DFT results

* platinum palladium silicide PtPd5Si3 (Amm2): r²SCAN lattice constant a 3.559 Å, lattice constant b 11.09 Å, lattice constant c 6.487 Å, density 10.53 g/cm³, mean distance to the nearest neighbour 2.450 Å, shortest distance between two atoms 2.384 Å
* Ti3CN2 (C2/m): PBE density of states within about 0.4 eV of the Fermi level 0.343 states/eV per atom
* SD-Li2PNO2, silicon atom occupying a phosphorus lattice site (SiP), site fraction 1/6: PBEsol net spin moment of the cell 1 μB, largest spin moment on one atom 0.202 μB
* ordered Cd0.5Zn1.5SO (Amm2): PBE+U (remark: doubtful: it includes the strain energy of another functional's geometry) energy of mixing from CdZn3O4 and CdZn3S4 in the Amm2 structure 12.88 meV/atom
* rubidium cadmium arsenide RbCd4As3 (R-3m), (11-20) surface, t_film = 8.9 Å: PBEsol mean distance to the nearest neighbour 2.742 Å, distance between the film's outermost nuclei 7.307 Å, shortest distance between two atoms 2.567 Å
* Ta2Nb3WC6 (C2/m): PBE calculated band gap 0.00 eV
* cesium potassium zinc selenide Cs3K3ZnSe4 (P63mc): PBE density 3.587 g/cm³, mean distance to the nearest neighbour 3.033 Å, lattice constant a 10.96 Å, lattice constant c 7.989 Å, mean distance from K to its 9 nearest neighbours 3.710 Å, mean distance from Cs to its 9 nearest neighbours 3.820 Å
* hafnium molybdenum phosphide HfMoP2 (Imm2), (010) surface, t_film = 3.4 Å: PBEsol (remark: doubtful: it includes the strain energy of another functional's geometry) surface energy 2.19 J/m²